Computed values

adsorbed CH3OH → adsorbed CH3O + adsorbed H on Ru(10-15) bearing 2.4 Me-amd ligands per nm², 1.69 nm² cell, Me-amd: N,N'-dimethylacetamidinate; RPBE//rev-vdW-DF2 (remark: any barrier to entering the layer is left out); ETS relative to the gas-phase reactant: 0.98 eV
amorphous Ga-Zn-O with Ga:Zn = 1:5, O atom (bonded to 4 Zn; 2.95 Å from the defect) at an O vacancy (charge +2; the missing O was bonded to 4 Zn; nearest metals Zn at 2.0 Å, Zn at 2.2 Å, Zn at 2.6 Å, Zn at 2.9 Å and Zn at 3.3 Å); LAK on r2SCAN geometries (remark: such values missed their lab check; a learned potential made the glass); ¹⁷O NMR quadrupolar coupling parameter C_Q: -2.73 MHz
HfSSe on ZrS2 with the Se plane at the interface (Se-Hf-S upward), sliding from AbC AbC to AbC BcA stacking, stacking listed bottom to top, anions in uppercase, layers strained to a common in-plane lattice constant; DFT (LDA) (remark: not checked against measurements; the LDA lacks long-range dispersion); interlayer binding energy per unit area in AbC AbC stacking: 13.69 meV Å⁻²
reactant complex of the gas-phase abstraction MoHCp(CO)3 + NH2 → MoCp(CO)3 + NH3, spin multiplicity 2; PW6B95-D3(BJ)//ωB97X-D3(BJ) (remark: not checked against measurements); H − H(separated reactants) at 298 K: -12.4 kJ mol⁻¹